First-principles data

the surface formed by adsorbing HF on bare GaAs(110) at an areal density of 0.7 nm⁻² (periodic surface cell, 1.35 nm² in area) was studied in r2SCAN+rVV10 (remark: from a provisional projection), where its mean H-As ICOHP (added H bonded to 1 As) equals -6.03 eV and its mean H-As bond order ICOBI (added H bonded to 1 As) equals 0.95.